Computed values

We ran HSE06 on Ag_Si in ordered Ge₀.₅Si₀.₅O₂ (space group C222₁) (1 of 4 replaced) (remark: doubtful) and found that its calculated largest Eg near the Fermi energy is 2.265 eV. When frankdicksonite (BaF₂) is calculated with PBE, the calculated largest Eg near the Fermi energy is 6.636 eV and the calculated occupied-unoccupied gap is 6.636 eV. Experiment gives it a band gap of 10.6 eV. We ran LDA on ordered SnS₁.₅Te₀.₅ (space group Ima2) and found that its near-Fermi-level density of states (DOS, window half-width ≈ 0.4 eV) is 0.223 states/eV per atom. When AlGaP2 (space group P3m1) is calculated with PBE, the mean atomic volume is 20.9 Å3/atom.